{"formula": "hydroxylated monoclinic HfO2(001), with 7.6 bridging OH per nm²", "case": "band of the bend of OH bonded to two Hf (mixed with the antisymmetric Hf-O stretch of O bonded to three Hf; the 3rd highest in wavenumber of 4 such; 2 modes per cell) at the reacting site after the step O-H* + O-HfCl3* → (O)2HfCl2* + HCl (earlier: HfCl4 binds at O-H and loses Cl as HCl; one surface proton had also moved), 1.1 nm² cell", "xc": "r2SCAN+rVV10", "remark": "the product may have lower forms", "contribution of the assigned motion to the band [%]": 62}
{"formula": "β-Si3N4(0001) with 6.0 NH2 and 6.0 NH per nm²", "case": "band of the skeletal bend at Ru bonded to six C and N (mixed with the skeletal bend at C bonded to O and Ru; skeletal bend at CH bonded to two C and Ru; one mode per cell) at the reacting site after the step Ru(chd)(CO)3 → Ru(chd)(CO)2* + CO (chd = 1,3-cyclohexadiene), 1.5 nm² cell", "xc": "r2SCAN+rVV10", "remark": "the product may have lower forms; less sure, as it couples to atoms that were held", "contribution of the assigned motion to the band [%]": 30}
{"formula": "amorphous InGaZnO₄ with a surface OH density of 6.9 nm⁻²", "case": "band of the Ga-O stretch of O bonded to Ga and Mo (mixed with the Mo-O stretch of O bonded to Ga and Mo; one mode per cell) at the reacting site before the step O-MoO2Cl* + H2O → O-MoO2(OH)* + HCl (earlier: MoO2Cl2 binds at O-H and loses Cl as HCl), in-plane cell area of 1.2 nm²", "xc": "r2SCAN+rVV10", "remark": "one small patch, and a learned potential made the glass; less sure, as it couples to atoms that were held", "contribution of the assigned motion to the band [%]": 65}
{"formula": "hydroxyl-covered (0001) face of alpha-Al₂O₃ with 15.3 bridged OH groups/nm²", "case": "band of the rock of CH2 bonded to two C (the lower in wavenumber of 2 such; one mode per cell) at the reacting site after the step Ru(chd)(CO)3 → Ru(chd)(CO)2* + CO (chd = 1,3-cyclohexadiene), in-plane cell area of 1.4 nm²", "xc": "r2SCAN+rVV10", "remark": "the product may have lower forms", "contribution of the assigned motion to the band [%]": 77}
{"formula": "clean (100) face of silicon with p(2×2)-ordered buckled dimers", "case": "band of the Hf-Cl stretch of Cl bonded to Hf (mixed with the motion of the slab's own bonds; the lower in wavenumber of 2 such; 2 modes per cell) at the reacting site before the step HfCl3* → HfCl2* + Cl* (earlier: HfCl4 dissociates at its bond to Cl), in-plane cell area of 1.2 nm²", "xc": "r2SCAN+rVV10", "remark": "less sure, as it couples to atoms that were held", "contribution of the assigned motion to the band [%]": 55}
{"formula": "α-cristobalite SiO2(101) with 4.9 single silanols per nm²", "case": "band of the rock of CH3 bonded to two Al (mixed with the Si-O stretch of OH bonded to Al and Si; the higher in wavenumber of 2 such; one mode per cell) at the reacting site after the step O-SiMe3* + Al2Me6 → O-Al2Me5* + SiMe4 (earlier: SiMe3(NMe2) binds at O-H and loses NMe2 as HNMe2), 1.6 nm² cell", "xc": "r2SCAN+rVV10", "remark": "the product may have lower forms", "contribution of the assigned motion to the band [%]": 42}
{"formula": "pristine m-ZrO₂(-111) surface", "case": "band of the antisymmetric deformation of CH3 bonded to N (mixed with the umbrella of CH3 bonded to N; the lower in wavenumber of 2 such; one mode per cell) at the reacting site after the step SiMe3(NMe2) → SiMe3* + NMe2*, in-plane cell area of 1.3 nm²", "xc": "r2SCAN+rVV10", "remark": "the product may have lower forms", "contribution of the assigned motion to the band [%]": 70}
{"formula": "clean Mo(110) surface", "case": "band of the antisymmetric stretch of H bonded to Mo and Si (mixed with the symmetric stretch of H bonded to Mo and Si; 2 modes per cell) at the reacting site before the step Cl* + SiH3* → SiH3Cl (earlier: SiH3Cl dissociates at its bond to Cl), in-plane cell area of 1.1 nm²", "xc": "r2SCAN+rVV10", "contribution of the assigned motion to the band [%]": 60}
{"formula": "bare Cu(111)", "case": "band of the skeletal bend at C bonded to Mo and O (mixed with the skeletal bend at Mo bonded to five C and four Cu; the highest in wavenumber of 3 such; 3 modes per cell) at the reacting site after the step Mo(CO)6 → Mo(CO)5* + CO*, 0.9 nm² cell", "xc": "r2SCAN+rVV10", "remark": "the product may have lower forms", "contribution of the assigned motion to the band [%]": 54}
{"formula": "clean Si₀.₅Ge₀.₅(001)-(2×1) surface", "case": "band of the bend of SiH bonded to two Ge and Si (mixed with the twist of SiH2 bonded to C and Si; 3 modes per cell) at the reacting site after the step SiH3CH3(g) → SiH2CH3* + H* (at the two atoms of one dimer (bare Si and bare Si)), in-plane cell area of 2.5 nm²", "xc": "r2SCAN+rVV10", "remark": "the product may have lower forms", "contribution of the assigned motion to the band [%]": 66}
{"formula": "clean Ru(0001) surface", "case": "band of the rock of CH3 bonded to N (mixed with the antisymmetric N-C stretch of CH3 bonded to N; the 3rd highest in wavenumber of 4 such; one mode per cell) at the reacting site after the step Ta(NMe2)5 → Ta(NMe2)4* + NMe2*, in-plane cell area of 1.0 nm²", "xc": "r2SCAN+rVV10", "remark": "the product may have lower forms", "contribution of the assigned motion to the band [%]": 45}
{"formula": "clean Al(111) surface", "case": "band of the bend of CH bonded to two C and Ru (mixed with the bend of CH bonded to two C; the 2nd highest in wavenumber of 6 such; one mode per cell) at the reacting site after the step RuCp2 → Ru(C5H5)* + C5H5*, in-plane cell area of 1.1 nm²", "xc": "r2SCAN+rVV10", "remark": "the product may have lower forms", "contribution of the assigned motion to the band [%]": 77}
{"formula": "clean Ir(111) surface", "case": "band of the skeletal bend at B bonded to two F and Ir (mixed with the Ir-B stretch of B bonded to two F and Ir; symmetric B-F stretch of F bonded to B; the higher in wavenumber of 2 such; one mode per cell) at the reacting site before the step F* + BF2* → BF3 (earlier: BF3 dissociates at its bond to F), in-plane cell area of 1.0 nm²", "xc": "r2SCAN+rVV10", "contribution of the assigned motion to the band [%]": 54}
{"formula": "diamond C(111):H surface (one H per top-layer C)", "case": "band of the rock of CH3 bonded to N (the highest in wavenumber of 4 such; 3 modes per cell) at the reacting site after the step C-H* + Hf(NMe2)4 → C-Hf(NMe2)3* + HNMe2, in-plane cell area of 0.9 nm²", "xc": "r2SCAN+rVV10", "remark": "the product may have lower forms", "contribution of the assigned motion to the band [%]": 63}